Simulation summary

BaCuO6I [P-31c] | DFT-PBEsol | ΔE vs. P312 order -0.289 meV/atom
actinium ruthenium cobalt oxide AcRuCoO6 [P-31c] | optPBE-vdW (remark: doubtful: it includes the strain energy of another functional's geometry) | ΔE vs. P312 order -0.194 meV/atom